First-principles data

PbTiF5 (space group C2/c)
functional: r²SCAN+U shifted to the HSE06 gap
onset of direct absorption at 1 per μm: 4.28 eV
calculated onset above band gap: 0.78 eV
onset of direct absorption at 10 per μm: 7.32 eV
direct absorption at 589 nm: 0.00 per μm
efficiency of an ideal solar cell 0.5 μm thick by direct absorption: 0.1 %

CsTl3Cl4 (space group Cmmm)
functional: r²SCAN+rVV10 shifted to the HSE06 gap
onset of direct absorption at 1 per μm: 3.70 eV
calculated onset above band gap: 0.05 eV
onset of direct absorption at 10 per μm: 4.43 eV
direct absorption at 589 nm: 0.00 per μm
efficiency of an ideal solar cell 0.5 μm thick by direct absorption: 0.5 %

KBa2Al2F11 (space group I4/mmm)
functional: r²SCAN shifted to the HSE06 gap
onset of direct absorption at 1 per μm: 9.79 eV
calculated onset above band gap: 0.23 eV
onset of direct absorption at 10 per μm: 10.51 eV
direct absorption at 589 nm: 0.00 per μm
efficiency of an ideal solar cell 0.5 μm thick by direct absorption: 0.0 %

NaZnVF6 (space group P-31c)
functional: r²SCAN+U shifted to the HSE06 gap
onset of direct absorption at 1 per μm: 3.92 eV
calculated onset above band gap: 0.25 eV
onset of direct absorption at 10 per μm: 7.16 eV
direct absorption at 589 nm: 0.00 per μm
efficiency of an ideal solar cell 0.5 μm thick by direct absorption: 0.2 %

La3SbO7 (space group Cmcm)
functional: r²SCAN shifted to the HSE06 gap
onset of direct absorption at 1 per μm: 5.13 eV
calculated onset above band gap: 0.60 eV
onset of direct absorption at 10 per μm: 5.57 eV
direct absorption at 589 nm: 0.00 per μm
efficiency of an ideal solar cell 0.5 μm thick by direct absorption: 0.0 %

RbLi2SnF8 (space group P-1)
functional: r²SCAN shifted to the HSE06 gap
onset of direct absorption at 1 per μm: 4.46 eV
calculated onset above band gap: 0.09 eV
onset of direct absorption at 10 per μm: 5.37 eV
direct absorption at 589 nm: 0.00 per μm
efficiency of an ideal solar cell 0.5 μm thick by direct absorption: 0.0 %

ilmenite-type MnGeO3 (space group R-3)
functional: r²SCAN+U shifted to the HSE06 gap
onset of direct absorption at 1 per μm: 4.23 eV
calculated onset above band gap: 0.67 eV
onset of direct absorption at 10 per μm: 5.58 eV
direct absorption at 589 nm: 0.00 per μm
efficiency of an ideal solar cell 0.5 μm thick by direct absorption: 0.2 %

Ba2VO3F (space group Pmmn)
functional: r²SCAN+U shifted to the HSE06 gap
onset of direct absorption at 1 per μm: 2.90 eV
calculated onset above band gap: 0.27 eV
onset of direct absorption at 10 per μm: 5.13 eV
direct absorption at 589 nm: 0.00 per μm
efficiency of an ideal solar cell 0.5 μm thick by direct absorption: 2.5 %

CuMoC2O4NH5 (space group P-1)
functional: r²SCAN shifted to the HSE06 gap
onset of direct absorption at 1 per μm: 3.64 eV
calculated onset above band gap: 0.00 eV
onset of direct absorption at 10 per μm: 3.65 eV
direct absorption at 589 nm: 0.00 per μm
efficiency of an ideal solar cell 0.5 μm thick by direct absorption: 0.8 %

CaZn(CO3)2 (space group R-3)
functional: r²SCAN shifted to the HSE06 gap
onset of direct absorption at 1 per μm: 7.11 eV
calculated onset above band gap: 0.94 eV
onset of direct absorption at 10 per μm: 7.54 eV
direct absorption at 589 nm: 0.00 per μm
efficiency of an ideal solar cell 0.5 μm thick by direct absorption: 0.0 %

Rb2AgSnBr5 (space group Cmc2_1)
functional: r²SCAN+rVV10 shifted to the HSE06 gap
onset of direct absorption at 1 per μm: 3.33 eV
calculated onset above band gap: 0.28 eV
onset of direct absorption at 10 per μm: 3.86 eV
direct absorption at 589 nm: 0.00 per μm
efficiency of an ideal solar cell 0.5 μm thick by direct absorption: 2.1 %

K3Ra2UO6 (space group C2/m)
functional: r²SCAN+U shifted to the HSE06 gap
onset of direct absorption at 1 per μm: 4.79 eV
calculated onset above band gap: 1.72 eV
onset of direct absorption at 10 per μm: 5.36 eV
direct absorption at 589 nm: 0.00 per μm
efficiency of an ideal solar cell 0.5 μm thick by direct absorption: 0.3 %

Cs2BaNpO5 (space group Immm)
functional: r²SCAN shifted to the HSE06 gap
onset of direct absorption at 1 per μm: 4.86 eV
calculated onset above band gap: 0.91 eV
onset of direct absorption at 10 per μm: 5.01 eV
direct absorption at 589 nm: 0.00 per μm
efficiency of an ideal solar cell 0.5 μm thick by direct absorption: 0.0 %

C12H5Cl5 (space group P-1)
functional: r²SCAN+rVV10 shifted to the HSE06 gap
onset of direct absorption at 1 per μm: 4.47 eV
calculated onset above band gap: 0.11 eV
onset of direct absorption at 10 per μm: 4.47 eV
direct absorption at 589 nm: 0.00 per μm
efficiency of an ideal solar cell 0.5 μm thick by direct absorption: 0.0 %

Cs3Tl3CaCl8 (space group R-3m)
functional: r²SCAN+rVV10 shifted to the HSE06 gap
onset of direct absorption at 1 per μm: 5.04 eV
calculated onset above band gap: 0.33 eV
onset of direct absorption at 10 per μm: 5.39 eV
direct absorption at 589 nm: 0.00 per μm
efficiency of an ideal solar cell 0.5 μm thick by direct absorption: 0.0 %

KAuH2Cl8 (space group P-1)
functional: r²SCAN+rVV10 shifted to the HSE06 gap
onset of direct absorption at 1 per μm: 3.37 eV
calculated onset above band gap: 0.43 eV
onset of direct absorption at 10 per μm: 3.84 eV
direct absorption at 589 nm: 0.00 per μm
efficiency of an ideal solar cell 0.5 μm thick by direct absorption: 2.7 %

Ra3Y2O5Cl2 (space group I4/mmm)
functional: r²SCAN shifted to the HSE06 gap
onset of direct absorption at 1 per μm: 5.80 eV
calculated onset above band gap: 0.61 eV
onset of direct absorption at 10 per μm: 6.22 eV
direct absorption at 589 nm: 0.00 per μm
efficiency of an ideal solar cell 0.5 μm thick by direct absorption: 0.0 %

Na4SeO5 (space group I4)
functional: r²SCAN shifted to the HSE06 gap
onset of direct absorption at 1 per μm: 4.07 eV
calculated onset above band gap: 0.73 eV
onset of direct absorption at 10 per μm: 4.93 eV
direct absorption at 589 nm: 0.00 per μm
efficiency of an ideal solar cell 0.5 μm thick by direct absorption: 0.2 %

ZnScAlO4 (space group Imma)
functional: r²SCAN shifted to the HSE06 gap
onset of direct absorption at 1 per μm: 5.25 eV
calculated onset above band gap: 0.05 eV
onset of direct absorption at 10 per μm: 6.22 eV
direct absorption at 589 nm: 0.00 per μm
efficiency of an ideal solar cell 0.5 μm thick by direct absorption: 0.0 %

C2H6CdCl2N10 (space group P21/c)
functional: r²SCAN+rVV10 shifted to the HSE06 gap
onset of direct absorption at 1 per μm: 5.44 eV
calculated onset above band gap: 0.08 eV
onset of direct absorption at 10 per μm: 5.46 eV
direct absorption at 589 nm: 0.00 per μm
efficiency of an ideal solar cell 0.5 μm thick by direct absorption: 0.0 %

CaLaAl3O7 (space group P2_1)
functional: r²SCAN shifted to the HSE06 gap
onset of direct absorption at 1 per μm: 6.22 eV
calculated onset above band gap: 0.22 eV
onset of direct absorption at 10 per μm: 6.93 eV
direct absorption at 589 nm: 0.00 per μm
efficiency of an ideal solar cell 0.5 μm thick by direct absorption: 0.0 %

Sr2H2S (space group P-3m1)
functional: r²SCAN shifted to the HSE06 gap
onset of direct absorption at 1 per μm: 4.10 eV
calculated onset above band gap: 1.25 eV
onset of direct absorption at 10 per μm: 4.24 eV
direct absorption at 589 nm: 0.00 per μm
efficiency of an ideal solar cell 0.5 μm thick by direct absorption: 0.0 %

Li6NI2F (space group Pmmn)
functional: r²SCAN shifted to the HSE06 gap
onset of direct absorption at 1 per μm: 3.33 eV
calculated onset above band gap: 0.15 eV
onset of direct absorption at 10 per μm: 4.05 eV
direct absorption at 589 nm: 0.00 per μm
efficiency of an ideal solar cell 0.5 μm thick by direct absorption: 1.9 %

C8H10Cl2O4Pb2 (space group P2_1/c)
functional: r²SCAN shifted to the HSE06 gap + SOC
onset of direct absorption at 1 per μm: 4.58 eV
calculated onset above band gap: 0.22 eV
onset of direct absorption at 10 per μm: 4.76 eV
direct absorption at 589 nm: 0.00 per μm
efficiency of an ideal solar cell 0.5 μm thick by direct absorption: 0.0 %

K3Tl3PbBr8 (space group R-3m)
functional: r²SCAN+rVV10 shifted to the HSE06 gap
onset of direct absorption at 1 per μm: 4.42 eV
calculated onset above band gap: 0.23 eV
onset of direct absorption at 10 per μm: 4.97 eV
direct absorption at 589 nm: 0.00 per μm
efficiency of an ideal solar cell 0.5 μm thick by direct absorption: 0.0 %

Na2CoH2F8 (space group C2/m)
functional: r²SCAN+U shifted to the HSE06 gap
onset of direct absorption at 1 per μm: 4.55 eV
calculated onset above band gap: 0.72 eV
onset of direct absorption at 10 per μm: 4.67 eV
direct absorption at 589 nm: 0.00 per μm
efficiency of an ideal solar cell 0.5 μm thick by direct absorption: 0.0 %

C12H10MnN4O10 (space group C2/c)
functional: r²SCAN+rVV10 shifted to the HSE06 gap
onset of direct absorption at 1 per μm: 3.14 eV
calculated onset above band gap: 0.29 eV
onset of direct absorption at 10 per μm: 4.54 eV
direct absorption at 589 nm: 0.00 per μm
efficiency of an ideal solar cell 0.5 μm thick by direct absorption: 2.3 %

BiMnO(PO4) (space group P21/c)
functional: r²SCAN+U shifted to the HSE06 gap
onset of direct absorption at 1 per μm: 4.28 eV
calculated onset above band gap: 0.15 eV
onset of direct absorption at 10 per μm: 5.63 eV
direct absorption at 589 nm: 0.00 per μm
efficiency of an ideal solar cell 0.5 μm thick by direct absorption: 0.0 %

tetragonal NbO(PO4)
functional: r²SCAN shifted to the HSE06 gap
onset of direct absorption at 1 per μm: 5.22 eV
calculated onset above band gap: 0.25 eV
onset of direct absorption at 10 per μm: 5.33 eV
direct absorption at 589 nm: 0.00 per μm
efficiency of an ideal solar cell 0.5 μm thick by direct absorption: 0.0 %

FrTl2Cl3 (space group I4/mmm)
functional: r²SCAN+rVV10 shifted to the HSE06 gap
onset of direct absorption at 1 per μm: 4.00 eV
calculated onset above band gap: 0.02 eV
onset of direct absorption at 10 per μm: 4.52 eV
direct absorption at 589 nm: 0.00 per μm
efficiency of an ideal solar cell 0.5 μm thick by direct absorption: 0.0 %

C25H24AgN8O3P (space group P1)
functional: r²SCAN+rVV10 shifted to the HSE06 gap
onset of direct absorption at 1 per μm: 4.52 eV
calculated onset above band gap: 0.03 eV
onset of direct absorption at 10 per μm: 4.52 eV
direct absorption at 589 nm: 0.00 per μm
efficiency of an ideal solar cell 0.5 μm thick by direct absorption: 0.0 %

LaAlV2O8 (space group P-3m1)
functional: r²SCAN shifted to the HSE06 gap
onset of direct absorption at 1 per μm: 4.99 eV
calculated onset above band gap: 0.17 eV
onset of direct absorption at 10 per μm: 5.22 eV
direct absorption at 589 nm: 0.00 per μm
efficiency of an ideal solar cell 0.5 μm thick by direct absorption: 0.0 %